| crystal | symmetry | case | functional | result |
|---|---|---|---|---|
| TaNbSe2S2 | Cm | 1 + 1 superlattice | r2SCAN+D3(BJ) | mean bond length at the Ta site for 6-fold coordination 2.528 Å; mean bond length at the Nb site for 6-fold coordination 2.535 Å |
| Ba2TaNbO6 | Pmma | 2 + 2 superlattice | DFT-r2SCAN | mean bond length at the Ta site for 6-fold coordination 2.037 Å |